Computed values

1. Zn4PS2Br in I-4: the study of doping limits (r²SCAN, against HSE06's band edges) p-type doping limit above the valence-band top 1.17 eV, n-type doping limit below the conduction-band bottom 1.18 eV, lower doping limit 1.17 eV
2. GeSi4C5 in I-4: the study of doping limits (r²SCAN+rVV10, against HSE06's band edges) p-type doping limit above the valence-band top -0.48 eV, n-type doping limit below the conduction-band bottom -1.76 eV, higher doping limit -0.48 eV
3. RbBiO2 in C2/c: the study of doping limits (r²SCAN, against HSE06's band edges) p-type doping limit above the valence-band top 0.33 eV
4. AgMg6GaS8 in Cm: the study of doping limits (r²SCAN, against HSE06's band edges) p-type doping limit above the valence-band top 0.77 eV, n-type doping limit below the conduction-band bottom 0.89 eV, lower doping limit 0.77 eV